1. monoclinic RhSnS in P21/c: DFT (r2SCAN) elastic stiffness constant C44 69.8 GPa, elastic stiffness constant C55 63.1 GPa, elastic stiffness constant C66 84.0 GPa, elastic stiffness constant C15 20.1 GPa, elastic stiffness constant C25 -15.6 GPa, elastic stiffness constant C35 -10.1 GPa
2. tetragonal YCoBN in P4/nmm: DFT (r2SCAN) Im ε_inter at ħω = 0.5 eV 15, Im ε_inter at ħω = 0.75 eV 20, Im ε_inter at ħω = 1 eV 29, Im ε_inter at ħω = 1.25 eV 26, Im ε_inter at ħω = 1.5 eV 17, Im ε_inter at ħω = 2 eV 12
3. monoclinic Ag2Au6Sn in C2/m: DFT (r2SCAN) Ag 4d electron count per atom (filled states) 9.9, centroid of the occupied Ag 4d PDOS (EF = 0) -4.75 eV, Au 5d electron count per atom (filled states) 9.8, centroid of the occupied Au 5d PDOS (EF = 0) -4.44 eV, Sn 5s electron count per atom (filled states) 1.7, centroid of the occupied Sn 5s PDOS (EF = 0) -7.41 eV
4. monoclinic Sc6Bi2Sb3Te in C2/m: r²SCAN+rVV10 mean imaginary dielectric constant ε₂ due to interband transitions at wavelengths of 800 to 2500 nm 10
5. CuSnP2 in I-42d: DFT (r2SCAN) density of states at the Fermi level with spin-orbit coupling 0.54 per eV per atom
6. monoclinic Na2Sr3PaS6 in C2/m: r²SCAN+rVV10 shifted to the HSE06 gap long-wavelength index of refraction 2.09, ε∞ 4.35, RI at 589 nm 2.18, Δn(λ → ∞) 0.031, birefringence Δn at 589 nm 0.055, photon energy hν at the 1 per micron onset of direct absorption 2.33 eV
7. monoclinic Ca8PdAu2 in C2/m: DFT (r2SCAN) Im ε_inter at ħω = 0.5 eV 58, Im ε_inter at ħω = 0.75 eV 38, Im ε_inter at ħω = 1 eV 21, Im ε_inter at ħω = 1.25 eV 16, Im ε_inter at ħω = 1.5 eV 14, Im ε_inter at ħω = 2 eV 8.6
8. orthorhombic SrCo2Si2 in Fddd: DFT (r2SCAN) average Bader volume per Sr atom 17.6 Å³, average Bader volume per Co atom 16.1 Å³, average Bader volume per Si atom 17.5 Å³
9. hexagonal Zr5TiZn3 in P63/mcm: DFT (r2SCAN) mean net atomic charge of Zr from Bader analysis 0.81 e, mean net atomic charge of Ti from Bader analysis 0.48 e, mean net atomic charge of Zn from Bader analysis -1.50 e
10. hexagonal FrYPo2 in P63/mmc: r²SCAN+rVV10 average electron effective mass 0.49 m0
11. monoclinic Cs2SbHCl6 in Cm: r²SCAN+rVV10 atomic volume 29.3 A^3/atom
12. cubic Rb2BiPuO6 in Fm-3m: DFT (r2SCAN) E_above_hull 0.0 meV per atom, atomization energy per atom 4.47 eV atom⁻¹, density ρ 7.30 g/cm^3, ΔHf (incl. SOC) -2.072 eV atom⁻¹
13. C8H6BrNS in P212121: r²SCAN+rVV10 E_above_hull 338 meV per atom, atomization energy per atom 4.91 eV atom⁻¹, density ρ 1.85 g/cm^3
14. orthorhombic Ba2Pd3P in Pmm2: DFT (r2SCAN) elastic stiffness constant C44 19.0 GPa, elastic stiffness constant C55 17.2 GPa, elastic stiffness constant C66 21.5 GPa
15. orthorhombic GdVO3 in Pnma: r²SCAN+U Curie temperature (Tc) 48 K, MFA critical temperature Tc 69 K, Curie–Weiss temperature -37 K, magnon bandwidth 31 meV, magnon stiffness constant D 22 meV Å², exchange stiffness 0.76 pJ/m [experiment: Curie-Weiss temperature -5 K (Gd sublattice, fitted below the V ordering temperature)]
16. hexagonal Ra3CoN3 in P63/m: DFT (r2SCAN) E_form -0.45 eV atom⁻¹
17. Fr2Np3O8(TeO3)2 in P-1: r²SCAN+U average Bader volume per Fr atom 42.0 Å³, average Bader volume per Np atom 14.3 Å³, average Bader volume per Te atom 23.4 Å³, average Bader volume per O atom 16.5 Å³
18. monoclinic Pt3AgP in C2/m: DFT (r2SCAN) C_abs/V of a small sphere in water (400–700 nm) 20 μm²/μm³, C_abs/V of a small sphere in water (700–1350 nm) 5.5 μm²/μm³
19. SrPdAuZn in R3m: DFT (r2SCAN) worst-axis resistivity scaling figure of merit ρ0 × λ 44.8 ×10⁻¹⁶ Ω m²
20. MnAsTe4 in P2/m: r²SCAN+rVV10 Mn 3d electron count per atom (filled states) 5.5, centroid of the occupied Mn 3d PDOS (EF = 0) -3.23 eV, As 4s electron count per atom (filled states) 1.9, centroid of the occupied As 4s PDOS (EF = 0) -10.86 eV, As 4p electron count per atom (filled states) 3.1, centroid of the occupied As 4p PDOS (EF = 0) -4.33 eV
21. monoclinic Sr2Pd2Ga in C2/c: DFT (r2SCAN) density of electronic states at εF 0.23 per eV per atom
22. Sc2MgC in P63/mmc: DFT (r2SCAN) R at λ = 450 nm 40 %, R at λ = 550 nm 44 %, R at λ = 633 nm 48 %, R at λ = 650 nm 49 %
23. tetragonal Ba2SrBi2 in P4/mbm: r²SCAN+rVV10 unscreened plasma frequency 0.62 eV, vF,rms 3.03 ×10⁵ m/s, resistivity–mean free path product (ρλ) 407 ×10⁻¹⁶ Ω m², minimum plasma frequency 0.40 eV, largest principal value of ωp 0.92 eV, product of resistivity and electron mean free path along the most favourable axis 196 ×10⁻¹⁶ Ω m²
24. trigonal Y3SbS2 in P-3m1: DFT (r2SCAN) unscreened intraband plasma energy 3.54 eV, lowest bare plasma energy over all polarisations 2.96 eV, energy of the lowest-lying plasmon 16.72 eV, plasmonic figure of merit −ε′/ε″ at 633 nm 0.31, solar absorptance αs (opaque) 49 %, fraction of daylight transmitted by a 10-nm-thick film 58 %
25. MgMnSe2 in R-3m: DFT (r2SCAN) m* of holes parallel to the (001) plane 0.92 m0, hole effective mass along [001] 0.87 m0
26. tetragonal LiLaBi2 in P4/nmm: r²SCAN+rVV10 centroid of the occupied Bi 6p PDOS (EF = 0) -1.81 eV
27. monoclinic MoO2(TeO3) in P21/c: r²SCAN+rVV10 hole DOS effective mass 3.1 m0, 300 K effective density of valence-band states NV 1.4e+20 cm^-3, valence-band separation Ev1 − Ev2 0.05 eV
28. orthorhombic antimony sulfochloride in Pnma: r²SCAN+rVV10 E_form -0.69 eV atom⁻¹
29. La3Ni2PdSn3 in P-62m: DFT (r2SCAN) worst-axis resistivity scaling figure of merit ρ0 × λ 77.0 ×10⁻¹⁶ Ω m²
30. tetragonal Ca2MgPt4Al3 in P-4m2: DFT (r2SCAN) elastic stiffness constant C11 131 GPa, elastic stiffness constant C12 82.5 GPa, elastic stiffness constant C13 101 GPa, elastic stiffness constant C33 151 GPa, elastic stiffness constant C44 39.5 GPa, elastic stiffness constant C66 34.8 GPa
31. monoclinic VNi2PdPt in P21/m: DFT (r2SCAN) mean net atomic charge of V from Bader analysis 1.27 e, mean net atomic charge of Ni from Bader analysis -0.04 e, mean net atomic charge of Pd from Bader analysis -0.28 e, mean net atomic charge of Pt from Bader analysis -0.91 e
32. orthorhombic Hf3AgN in Cmcm: DFT (r2SCAN) mean imaginary dielectric constant ε₂ due to interband transitions at wavelengths of 800 to 2500 nm 25